Computed values

Crystal, Space group, Case, Functional, Remark, Result
monoclinic Sc₈C₅, C2/m, "neutral carbon vacancy (site 1 of 3), supercell of 26 atoms, under scandium-rich conditions", DFT-HSE06, doubtful: it includes the strain energy of another functional's geometry, formation energy -0.75 eV
tetragonal Ba₂Pd₃AgSb₄, P-4m2, "neutral hydrogen interstitial defect, supercell size: 30 atoms", HISS, -, density of states within about 0.4 eV of the Fermi level 0.339 states/eV per atom
orthorhombic Cd₂Zn₃S₄Se, Imm2, "(010)-oriented surface, 7.9 Å slab", DFT-HSE06, -, electron affinity 3.66 eV
orthorhombic SrInP, Pnma, "(100)-oriented surface, 11.1 Å slab", SCAN+rVV10, -, density of states within about 0.2 eV of the Fermi level 0.388 states/eV per atom
trigonal InAl₃As₂Sb₂, P3m1, "(11-20)-oriented surface, 10.6 Å slab", HSE03, doubtful: it includes the strain energy of another functional's geometry, surface energy 0.41 J/m2
eulytite-type Bi₄Ge₃O₁₂, -, "selenium atom occupying a bismuth lattice site, 1 of 8 replaced", DFT-HSE06, doubtful: it includes the strain energy of another functional's geometry, substitution energy 5.20 eV
monoclinic CsK₄H₅, C2/m, "(100)-oriented surface, 11.7 Å slab", DFT-HSE06, -, ionization potential 4.38 eV
hexagonal ZnIn2S4, P-3m1, "Hg substituting for In (6-fold site), 1 in 12", r2SCAN+D3(BJ), -, mean distance from the doped site to its 6 nearest neighbours 2.844 Å; change in volume per atom -1.199 %